crystal & symmetry & system & theory & remark & result \\
\hline
RhBiS2 & R-3m & neutral Rh-on-Bi antisite, 28-atom cell, from the pure elements & HSE06 & doubtful: it includes the strain energy of another functional's geometry & formation energy -0.4 eV \\
Mg₃PtPd₂(101) slab & P4/mmm, #123 & 11.5 Å thin film & MS-B86bl & - & work function 3.5 eV \\
magnesium carbodiimide & I4̄2d, #122 & carbon-site boron, on 1 of 8 sublattice sites & MGGAC & - & calculated widest gap near the Fermi level 3.747 eV; calculated gap between filled and empty levels 0.978 eV \\
Ca₂Ni₄AlSi₃ & C222, #21 & silicon-site germanium (4-fold site), on 1 of 9 sublattice sites & PET-OMAD-S (machine-learned potential) & - & substitution energy 0.2 eV \\